Computed values

Pm2 Pr1 Rb3 Te6 (C2/m) | r2SCAN+rVV10 | hole effective mass along the b axis 0.39 mₑ | mh* along a 0.40 mₑ | out-of-plane hole effective mass (⊥ ab) 2.3 mₑ
Ba2AgTeO6 (Fm-3m) | r2SCAN meta-GGA | absorptive part ε2 of the interband dielectric function averaged from 800 to 2500 nm 2.7